DFT results

Calculations on Sc2Si3Ge (space group Pm) with r2SCAN+SOC yield a density of states within about 0.2 eV of the Fermi level of 0.354 states/eV per atom. With DFT (r2SCAN), we obtain for Zr2Au4Mg3 (space group C2/m) (in the Zr2Au4Zn3 lattice) a density of states within about 0.2 eV of the Fermi level of 0.506 states/eV per atom.